wurtzite GaN alloyed with Yb at 16.7% of the cation sites, stress-free, single Ga₄₀Yb₈N₄₈ special quasirandom structure, lowest-barrier path found without constraints for polarization reversal in 48 formula units by r2SCAN+rVV10 (remark: 4f levels left out) -> volume per cation site at the transition state 24.71 Å³, saddle-point c/a ratio 1.602, calculated band gap Eg (at the transition state) 2.11 eV